Task: estimate the PET-OMat-S (machine-learned potential) result for Nb2Mn2FeAl [Cmcm, no. 63].
Answer: ΔHf -0.28 eV atom⁻¹

Q: What does SCAN give for ScTaRuIn [P4mm, no. 99]?
A: The ΔHf is -0.42 eV atom⁻¹.

Task: estimate the DFT (PBEsol) result for Au8In2Bi [P-1, no. 2].
Answer: ΔHf -0.06 eV atom⁻¹

Task: estimate the r2SCAN+D3(BJ) result for LaH2Cl [R-3m, no. 166].
Answer: ΔHf -1.46 eV atom⁻¹

Task: estimate the DFT (PBEsol) result for CaLa3Pt2Si2 [Cm].
Answer: ΔHf -0.87 eV atom⁻¹

Task: estimate the TM result for W3Nb3Pt2 [Pmm2, no. 25].
Answer: ΔHf -0.18 eV atom⁻¹

Task: estimate the PET-OMat-S (machine-learned potential) result for BaVMnP2 [I-4m2, no. 119].
Answer: ΔHf -0.82 eV atom⁻¹

Q: What does DFT (PBEsol) give for Fe7Ni [Pmmm, no. 47]?
A: The ΔHf is 0.03 eV atom⁻¹.

Task: estimate the rVV10 result for Sn5SSe9 [P3m1, no. 156].
Answer: ΔHf -0.32 eV atom⁻¹

Task: estimate the DFT-LDA result for WMo2SnSe8 [P3m1] (remark: doubtful: it includes the strain energy of another functional's geometry).
Answer: ΔHf -0.42 eV atom⁻¹

Q: What does SevenNet-l3i5 (machine-learned potential) give for MgZn3S2Se2 [R3m]?
A: The ΔHf is -0.91 eV atom⁻¹.

Q: What does PET-MAD-S 1.6 (machine-learned potential) give for AuHg2GaS4 [I-42m, no. 121]?
A: The ΔHf is -0.35 eV atom⁻¹.

Task: estimate the RPA@r2SCAN result for Ti4TaSi5 [P4/mmm, no. 123].
Answer: ΔHf -0.34 eV atom⁻¹

Task: estimate the TM result for MgAu2In [Fm-3m, no. 225].
Answer: ΔHf -0.35 eV atom⁻¹

Q: What does MACE-MPA-0 (machine-learned potential) give for Ta4Co [Ibam, no. 72]?
A: The ΔHf is 0.03 eV atom⁻¹.

Q: What does MS2 give for CaB2Te4 [I4/m]?
A: The ΔHf is -0.21 eV atom⁻¹.